Calculated properties

| Compound | Symmetry | Case | Theory | Remark | Result |
|---|---|---|---|---|---|
| hydroxylated (-111) surface of monoclinic HfO2, bearing 2.3 terminal and 2.3 bridging OH groups per square nanometre | - | reaction O-H* + O-Zr(OH)3* → (O)2Zr(OH)2* + H2O (condensation; following O-H* + ZrCl4 → O-ZrCl3* + HCl and then O-ZrCl3* + H2O → O-ZrCl2(OH)* + HCl and then O-ZrCl2(OH)* + H2O → O-ZrCl(OH)2* + HCl and then O-ZrCl(OH)2* + H2O → O-Zr(OH)3* + HCl; the grafted Zr is bonded to two O and one OH of the surface), 1.31 nm² slab cell | transition-state theory on r²SCAN+rVV10 | not checked against measurements; the products lie above the transition state | log10 of the rate coefficient for crossing the barrier, in s⁻¹, at 100 °C 0.5; log10 of the rate coefficient for crossing the barrier, in s⁻¹, at 200 °C 2.8; log10 of the rate coefficient for crossing the barrier, in s⁻¹, at 300 °C 4.3; log10 of the rate coefficient for crossing the barrier, in s⁻¹, at 400 °C 5.4 |
| low-density amorphous structure of InGaZnO4 at 5.24 grams per cubic centimetre | - | O atom (bonded to 1 In, 1 Ga and 2 Zn; 3.93 Å from the defect) at interstitial H (charge +1; as a hydroxyl; nearest metals Zn at 2.5 Å, Zn at 2.6 Å, Ga at 3.3 Å, Zn at 3.4 Å and In at 3.4 Å) | LAK on r²SCAN geometries | such values missed their lab check; a learned potential made the glass; includes a lasting rearrangement of the glass; the sign means little, as η is near 1 | ¹⁷O NMR quadrupolar coupling parameter C_Q -3.04 MHz |
| 3C-SiC(001)-2×1 with the rest of the surface covered by H | - | reaction SiCl4(g) → SiCl3* + Cl* (dissociative adsorption) at the two atoms of one dimer (bare Si and bare Si), 1.52 nm² slab cell | r²SCAN+rVV10 | this method missed its lab check on barriers | Ea (relative to the adsorbed state) 0.17 eV; relative energy of the transition state (zero = separated reactants) -0.25 eV; activation energy for the back reaction 2.62 eV; overall reaction barrier, maximum energy rise from any state to a subsequent state 0.17 eV |
| OH adsorbed on CH3C-precovered Ir(111) with 5.8 CH3C per nm² | - | simulation cell of 1.03 nm² in the surface plane | rev-vdW-DF2 | this method missed its lab check on clean surfaces | formation energy (reference species: H2O(g), H2(g)) 0.21 eV; adsorption energy relative to that on the clean surface (positive = destabilized) 0.01 eV |
| interstitial H in amorphous In-Si-Zn oxide (In:Si:Zn = 3:1:2) | - | charge -1, with H bonded to In at 1.72 Å, Zn at 1.76 Å, and 2.56 Å from the nearest O | r2SCAN meta-GGA | a learned potential made the glass; this method's wavenumbers just missed their lab check | frequency of the highest harmonic H mode 1882 cm-1; Bader charge on H -0.37 e |
| ZnO (space group P6_3mc) doped with 5.9×10²⁰ cm⁻³ of Nb replacing 1.39% of the Zn atoms | - | neutral-dopant supercell, cell held at the pristine r2SCAN lattice, mirror-only site symmetry, spin-orbit coupling omitted | TASK on r²SCAN geometries | the same calculation in HSE06 missed its lab check; another form is close in energy, and other methods may prefer it | calculated change in Eg with doping (host-like valence edge to host-like conduction edge) -0.033 eV |
| short-circuited TiN(111)/wz-Al0.67Sc0.33N(0001)/TiN(111) heterostructure with each electrode terminated by its Ti plane | - | 8 cation planes thick, ordered alloy with zigzag chains of the rarer cation, rock-salt TiN strained to fit the film, abrupt single-domain model, with 1/3 N removed and 1/3 O added for each outermost cation at its top interface, polarized away from the top interface | RPBE on r²SCAN+rVV10 geometries | the same calculation in HSE06 missed its lab check; the electrode is strained by up to 5.6% | electron Schottky barrier height with polarization pointing away from the interface 0.34 eV; n-type Schottky barrier with polarisation pointing towards the interface 1.65 eV; p-type Schottky barrier with polarisation pointing away from the interface 2.75 eV; Φp (P pointing toward the interface) 1.44 eV |
| amorphous In-Ga-Zn oxide (In:Ga:Zn = 2:1:3) | - | Zn atom (bonded to 4 O; 2.83 Å from the defect) at an O vacancy (charge +2; the missing O was bonded to 2 Ga and 1 Zn; nearest metals Ga at 1.4 Å, Zn at 2.2 Å, Ga at 2.5 Å, Zn at 2.7 Å and Zn at 2.8 Å) | HSE06 on r²SCAN geometries | such values missed their lab check; a learned potential made the glass; includes a lasting rearrangement of the glass | C_Q(⁶⁷Zn) -21.0 MHz |
| tetragonal hafnium(IV) silicate | I41/amd | Si_{Hf}–H_{i} pair, most stable geometry for each charge state | HSE06 hybrid DFT | not checked against measurements | charge-state -1 relaxation volume, Fermi level pinned to the valence band edge 9.2 Å³; Ω_rel for q = -1 with EF at the conduction-band minimum 5.2 Å³; dΔE_f/dε for (001) in-plane biaxial strain (positive in tension), q = -1, εF = 0 at the VBM -190 meV/%; minimum ∂E_form/∂ε over orientations, uniaxial tension along [100] with lateral relaxation, charge state -1, Fermi level at Ev -117 meV/%; formation energy change per unit tensile strain under [100] uniaxial stress, highest value over orientations, q = -1, EF at the valence band maximum -65 meV/% |
| polar orthorhombic (Pca21) ZrO2 with Be on 3.12% of the cation sites and compensating vacancies on 1.56% of the O sites | - | (111) film biaxially strained by -2%, one Zr31BeO63 SQS, P reversal in 32 f.u., lowest path found, path unconstrained | DFT (PBEsol) | not checked against measurements; the path passes a structure below both polar states | ferroelectric switching barrier 16.8 meV per formula unit |
| monoclinic zirconium(IV) oxide | P21/c | C_{i}, overall spin moment 1 μB when the defect charge is -1, 0 μB when it is -2, metastable arrangement when it is -2 | HSE06 hybrid DFT | one charge is never the lowest (negative U) | (−1/−2) charge transition level above the VBM 3.69 eV; (−1/−2) charge transition level below the CBM 1.60 eV |
| antipolar orthorhombic (Pbca) ZrO2 with N on 3.12% of the anion sites and compensating vacancies on 1.56% of the O sites | - | clamped to the polar phase's (001) plane at +2% biaxial strain, in its own lowest orientation, Zr32O61N2 cell | DFT (PBEsol) | not checked against measurements | energy above the polar Pca2_1 film -19.1 meV per formula unit |